Computed values

With HSE06, we obtain for the In vacancy (V$_{In}$) in IGZO (InGaZnO$_{4}$) [P2/m] (Ga and Zn ordered in rows, charge -1, spin 1, on the In site with 6 O at a mean 2.19 Å, about C2h symmetry, nucleus: In with 6 O at 2.15 to 2.21 Å, 3.82 Å from the atom with the most spin, mean of 2 alike) (remark: this charge is never the stable one; the isotropic part lacks core polarization) a principal ¹¹⁵In hyperfine value (smallest in size) of -0.76 MHz, a principal ¹¹⁵In hyperfine value (middle in size) of -1.34 MHz and a principal ¹¹⁵In hyperfine value (largest in size) of -1.40 MHz.
With HSE06, we obtain for Fe on In's site in bixbyite In2O3 [Ia-3] (charge +2, spin 3/2, on the In site with 6 O at a mean 2.18 Å, about S6 symmetry, nucleus: In with 6 O at 2.10 to 2.33 Å, 3.33 Å from the atom with the most spin, mean of 6 alike) (remark: the isotropic part lacks core polarization) a principal ¹¹⁵In hyperfine value (smallest in size) of 16.9 MHz, a principal ¹¹⁵In hyperfine value (middle in size) of 17.0 MHz and a principal ¹¹⁵In hyperfine value (largest in size) of 22.2 MHz.